Simulation summary

Compound; Case; Functional; Remark; Binding energy of F relative to interstitial F at 4.0 Å into the amorphous HfO2, positive for bound, EF at the a-InGa3Zn2O8 VBM [eV]
an O vacancy with added F near the interface of amorphous HfO2 on amorphous InGa3Zn2O8; 0.2 Å into the amorphous HfO2 from interface 1; r²SCAN; "one site in one model; includes a wider rearrangement of the stack; a lower structure may be missing; not checked against measurements"; 0.72